{"compound": "bare Cu(111) surface", "system": "tricarbonyl(2,3-dimethylbutadiene)ruthenium adsorbed on a full inhibitor layer of aniline (bound by aniline → C6H6N* + ½ H2; 5.4 per nm²), less one molecule per cell,, 1.48 nm² supercell, gas pressure 10 Pa", "method": "transition-state theory on r2SCAN+rVV10", "remark": "not checked against measurements; with estimated vibrations", "log10 of the equilibrium fractional coverage by the intact molecule at 250 °C, ignoring reactions": -10.5}
{"compound": "amorphous Si3N4 with 4.3 NH2 and 4.3 NH per nm²", "system": "Mo(CO)6 adsorbed on a full inhibitor layer of butanoic acid (bound by nPrCOOH + NH2* → C4H7O2* + NH3; 4.3 per nm²), 1.16 nm² cell, gas at 10 Pa", "method": "transition-state theory on r2SCAN+rVV10", "remark": "not checked against measurements; one patch of a glass that a learned potential made; the slab has a lower form; with estimated vibrations", "log10 of the equilibrium fractional coverage by the intact molecule at 250 °C, ignoring reactions": -8.4}
{"compound": "bare Ru(0001)", "system": "HfCl4 adsorbed on a full inhibitor layer of 1,2,4-triazole (bound by triazole → C2H3N3*; 3.8 per nm²), less one molecule per cell,, 1.57 nm² cell, gas at 10 Pa", "method": "transition-state theory on rev-vdW-DF2//r2SCAN+rVV10", "remark": "not checked against measurements; with estimated vibrations", "log10 of the equilibrium fractional coverage by the intact molecule at 250 °C, ignoring reactions": 0.0}
{"compound": "amorphous SiO2 with 4.1 OH per nm²", "system": "MoO2Cl2 adsorbed on a full inhibitor layer of (3-aminopropyl)triethoxysilane (bound by APTES + H* → SiC7H18NO2* + C2H6O; 1.4 per nm²), 1.45 nm² cell, gas at 10 Pa", "method": "transition-state theory on rev-vdW-DF2//r2SCAN+rVV10", "remark": "not checked against measurements; one patch of a glass that a learned potential made; the slab has a lower form; with estimated vibrations", "log10 of the equilibrium fractional coverage by the intact molecule at 400 °C, ignoring reactions": -8.5}